Calculated properties

crystal  case  method  normal component of the GeCl kinetic energy after 16.24 fs [eV]  normal component of the GeCl kinetic energy after 33.82 fs [eV]  normal component of the GeCl kinetic energy after 57.56 fs [eV]  normal component of the GeCl kinetic energy after 82.61 fs [eV]  normal component of the GeCl kinetic energy after 109.41 fs [eV]  normal component of the GeCl kinetic energy after 145.13 fs [eV]
Cl/Ge(100) at a coverage of 3.1 nm⁻² (substrate initially bare with p(2×2) buckled dimers)  recoil ejection of GeCl from the surface, kick along the outward normal to the group GeCl as a whole, which has 3 Ge-Ge bonds to the surface and whose Ge lies 2.03 Å below the highest atom, 1.28 nm² cell at 0 K, one trajectory after a recoil of 6.1 eV  r²SCAN molecular dynamics  5.34  3.76  2.48  1.88  1.43  0.98